Simulation summary

## silanol-terminated SiO$_2$(101) in the α-cristobalite structure, α$_{OH}$ = 4.9 OH/nm² (single silanols only), reaction O-H* + SiMe3(OMe) + NH3 → O-SiMe3* + MeOH + NH3 (first ligand exchange), A = 1.63 nm² per surface cell
r2SCAN+rVV10 results
remark: this method missed its lab check on barriers; a higher saddle may lie on the way; a lower path may exist; the saddle covers only a later part of the step
activation barrier from the adsorbed state: 1.23 eV
relative energy of the transition state (zero = separated reactants): -0.31 eV
backward barrier from the adsorbed products: 1.18 eV

## H-terminated Si(001)-(2×1) with nonrebonded SB steps, reaction SiCl4(g) + H* → SiCl3* + HCl(g) (exchange with a surface group; the two bonds swap partners) at a surface Si atom at a step's edge, A = 4.73 nm² per surface cell
RPBE//r2SCAN+rVV10 results
remark: not checked against measurements
activation barrier from the adsorbed state: 3.23 eV
relative energy of the transition state (zero = separated reactants): 3.41 eV
backward barrier from the adsorbed products: 1.84 eV
overall energy barrier including desorption (largest rise from any state to a later one): 3.41 eV